hybrid DFT (HSE06) run on Hf2SiP3 (P-4m2) finished: D(E) averaged from about 0.2 eV below to about 0.2 eV above E_F = 0.205 states/eV per atom
DFT (r2SCAN) run on Hf2PdAg (P4/mmm), on the lattice of Lu2PdAg finished: D(E) averaged from about 0.2 eV below to about 0.2 eV above E_F = 1.124 states/eV per atom